- Na3Mn2Se4 [C2/c]: r2SCAN+rVV10 Bader partial charge averaged over Na sites 0.86 e, Bader partial charge averaged over Mn sites 1.06 e, Bader partial charge averaged over Se sites -1.17 e
- YMg₃P₃ [P6₃/mmc, no. 194]: DFT (r2SCAN) Bader partial charge averaged over Y sites 1.90 e, Bader partial charge averaged over Mg sites 1.62 e, Bader partial charge averaged over P sites -2.25 e
- MnCoPdAl [F4̄3m, no. 216]: DFT (r2SCAN) Bader partial charge averaged over Mn sites 0.67 e, Bader partial charge averaged over Co sites -0.68 e, Bader partial charge averaged over Pd sites -1.74 e, Bader partial charge averaged over Al sites 1.75 e
- MnFe(BO3)2 [P-1]: r2SCAN+U Bader partial charge averaged over Mn sites 1.92 e, Bader partial charge averaged over Fe sites 2.00 e, Bader partial charge averaged over B sites 2.42 e, Bader partial charge averaged over O sites -1.46 e
- KS₂F₉ [P1̄, no. 2]: r2SCAN+rVV10 Bader partial charge averaged over K sites 0.92 e, Bader partial charge averaged over S sites 2.57 e, Bader partial charge averaged over F sites -0.67 e
- TaMn₂FeC [P4/mmm, no. 123]: DFT (r2SCAN) Bader partial charge averaged over Ta sites 1.04 e, Bader partial charge averaged over Mn sites 0.19 e, Bader partial charge averaged over Fe sites 0.06 e, Bader partial charge averaged over C sites -1.48 e
- LiScSi₂O₆ pyroxene [C2/c, no. 15]: DFT (r2SCAN) Bader partial charge averaged over Li sites 0.91 e, Bader partial charge averaged over Sc sites 2.15 e, Bader partial charge averaged over Si sites 3.34 e, Bader partial charge averaged over O sites -1.62 e
- La₂Pd₃GeSi₄ [P4̄m2, no. 115]: DFT (r2SCAN) Bader partial charge averaged over La sites 1.55 e, Bader partial charge averaged over Pd sites -1.06 e, Bader partial charge averaged over Ge sites -0.38 e, Bader partial charge averaged over Si sites 0.11 e